CO2 (space group Pbcn), at p = 8 GPa; r2SCAN+D4; calculated band gap 7.65 eV